Q: What does HSE give for the orthorhombic HfTa5W6(001) surface [No. 71] (d_slab = 6.8 Å)?
A: The near-Fermi-level density of states (DOS, window half-width ≈ 0.2 eV) is 0.818 states/eV per atom.

Q: What does HSE give for the (100) surface of Sc2Pd2Ag [P4/mbm] (3.7 Å film) (remark: doubtful)?
A: The near-Fermi-level density of states (DOS, window half-width ≈ 0.2 eV) is 0.652 states/eV per atom.

Q: What does r²SCAN give for the (11-20) surface of SrPtSb [P-6m2] (9.0 Å film)?
A: The near-Fermi-level density of states (DOS, window half-width ≈ 0.2 eV) is 0.672 states/eV per atom.

Task: estimate the r²SCAN result for tetragonal Co3Al2Si [No. 123].
Answer: near-Fermi-level density of states (DOS, window half-width ≈ 0.2 eV) 0.309 states/eV per atom, spin polarisation in the vicinity of the Fermi level 58.81 % and largest local magnetic moment (spin contribution) 0.687 μB

Q: What does GGA-PBEsol give for the (0001) surface of ZrTi2Ni9 [R-3m] (12.5 Å film)?
A: The near-Fermi-level density of states (DOS, window half-width ≈ 0.2 eV) is 0.605 states/eV per atom.

Task: estimate the HSE result for the tetragonal Sr2Ca2In2N(110) surface [No. 141] (d_slab = 5.5 Å).
Answer: near-Fermi-level density of states (DOS, window half-width ≈ 0.2 eV) 0.664 states/eV per atom

Task: estimate the GGA-PBEsol result for a (110) film of LaScAgGa (about 13 Å thick, with Al for the outermost Ga).
Answer: near-Fermi-level density of states (DOS, window half-width ≈ 0.2 eV) 0.966 states/eV per atom

Task: estimate the HSE result for rhombohedral V3Cr3Ge2 [No. 155].
Answer: near-Fermi-level density of states (DOS, window half-width ≈ 0.2 eV) 0.348 states/eV per atom

Q: What does GGA-PBEsol give for the (110) surface of Sc5Ru4Rh [P4/mmm] (9.0 Å film)?
A: The near-Fermi-level density of states (DOS, window half-width ≈ 0.2 eV) is 0.916 states/eV per atom.

Task: estimate the HSE12s result for the (11-20) surface of AgInSn [R3m] (6.7 Å film) (remark: doubtful).
Answer: near-Fermi-level density of states (DOS, window half-width ≈ 0.2 eV) 0.216 states/eV per atom

Task: estimate the HSE result for tetragonal NaFeP [No. 129].
Answer: near-Fermi-level density of states (DOS, window half-width ≈ 0.2 eV) 0.235 states/eV per atom

Q: What does r2SCAN+SOC give for the orthorhombic TiTaMo2(001) surface [No. 63] (d_slab = 4.5 Å)?
A: The near-Fermi-level density of states (DOS, window half-width ≈ 0.2 eV) is 1.407 states/eV per atom.